Within PET-MAD-S 1.6 (machine-learned potential), CaI2 (space group Pnnm) (+1.6% uniaxial strain along [010]) is found to have a volume of 41.6 Å³ per atom.
Within MACE-MPA-0+D3(BJ) (machine-learned potential), tetragonal TiHfSr₂O₆ (space group P4mm) (+1.5% biaxial strain in the (001) plane) is found to have a volume of 13.4 Å³ per atom.
Within DFT-r2SCAN, rhombohedral Li₆SbBi (space group R3̄m) (+0.5% biaxial strain in the (0001) plane) is found to have a volume of 18.2 Å³ per atom.
Within PET-OMAD-S (machine-learned potential), rhombohedral Al₄C₂Ge (space group R3m) is found to have a volume of 14.2 Å³ per atom.